Simulation summary

crystal & space group & case & functional & remark & result \\
\hline
MgLa2O4 & I4/mmm & +0.8% biaxial strain in the (001) plane & LAK & - & energy difference ΔE with respect to the unstrained lattice 1.009 meV/atom; mean biaxial stress (tension positive) 1.867 GPa \\
LiBaP & P$\bar{6}$2m, hexagonal & (0001)-plane biaxial strain: +2.4%, cell clamped out of plane & MACE-MPA-0 (machine-learned potential) & - & energy difference ΔE with respect to the unstrained lattice 6.860 meV/atom; mean biaxial stress (tension positive) 1.676 GPa \\
ordered Ga$_{1.5}$Al$_{0.5}$O$_{3}$ & Cm, monoclinic & [010] axis strained uniaxially by -2% & PET-MAD-S 1.6+D3(BJ) (machine-learned potential) & - & energy difference ΔE with respect to the unstrained lattice 3.996 meV/atom; uniaxial stress (tension positive) -6.387 GPa \\
Ag7Cd & Cmmm & +2% biaxial strain in the (010) plane, other dimensions held & DFT-LDA & doubtful & energy difference ΔE with respect to the unstrained lattice 10.70 meV/atom \\
Rb2PdAgF6 & I4/mmm & -2% uniaxial strain along [001] & PET-MAD-S 1.6 (machine-learned potential) & - & energy difference ΔE with respect to the unstrained lattice 1.881 meV/atom; uniaxial stress (tension positive) -1.947 GPa \\
Cs$_{2}$PbSnCl$_{6}$ & P4/mmm, tetragonal & under +1.5% shear between [110] and [001] & PET-OMat-S (machine-learned potential) & - & energy difference ΔE with respect to the unstrained lattice 0.137 meV/atom; shear stress σ$_{s}$ 0.080 GPa \\
Ga3AlN4 & P3m1 & -0.5% biaxial strain in the (10-10) plane & BLYP+D3 & doubtful: it includes the strain energy of another functional's geometry & energy difference ΔE with respect to the unstrained lattice 4.337 meV/atom \\
tungsten(VI) oxide & Pm$\bar{3}$m, cubic & [001] axis strained uniaxially by -1% & MACE-MPA-0 (machine-learned potential) & - & energy difference ΔE with respect to the unstrained lattice 2.468 meV/atom; uniaxial stress (tension positive) -5.575 GPa \\
β-zinc metaphosphate & - & [100] axis strained uniaxially by +1% & DFT (PBEsol) & - & energy difference ΔE with respect to the unstrained lattice 0.176 meV/atom; uniaxial stress (tension positive) 0.715 GPa \\
orthorhombic tridymite (silica) & C222$_{1}$, orthorhombic & [010] axis strained uniaxially by -3% & non-SCC DFTB (tight binding) & - & energy difference ΔE with respect to the unstrained lattice 2.406 meV/atom; uniaxial stress (tension positive) -1.596 GPa \\
ordered W$_{0.75}$Mo$_{0.25}$Si$_{2}$ & Cmmm, orthorhombic & (100)-plane biaxial strain: +1%, cell clamped out of plane & DFT (r2SCAN) & - & energy difference ΔE with respect to the unstrained lattice 4.989 meV/atom; mean biaxial stress (tension positive) 5.907 GPa \\
Sr2TiSnO6 & I4/m & -0.8% uniaxial strain along [100] & MACE-MPA-0 (machine-learned potential) & - & energy difference ΔE with respect to the unstrained lattice 0.552 meV/atom; uniaxial stress (tension positive) -1.719 GPa \\
CuAu-ordered Ga$_{0.5}$Al$_{0.5}$N & - & -2% equibiaxial strain in (001) & MACE-MPA-0+D3(BJ) (machine-learned potential) & - & energy difference ΔE with respect to the unstrained lattice 7.200 meV/atom; mean biaxial stress (tension positive) -5.398 GPa \\
Fe2Ni & P-3m1 & +2% biaxial strain in the (0001) plane & DFT (PBE) & doubtful & energy difference ΔE with respect to the unstrained lattice 8.298 meV/atom \\
SiCO$_{4}$ & P2, monoclinic & +3% equibiaxial strain in (001) & DFT (PBEsol) & - & energy difference ΔE with respect to the unstrained lattice 10.45 meV/atom; mean biaxial stress (tension positive) 5.709 GPa \\
Ga$_{4}$Al$_{4}$P$_{3}$As$_{5}$ & Pm, monoclinic & uniaxial strain ∥ [010]: +1.6%, transverse dimensions constant & GFN1-xTB (tight binding) & - & energy difference ΔE with respect to the unstrained lattice 1.970 meV/atom; uniaxial stress (tension positive) 1.707 GPa \\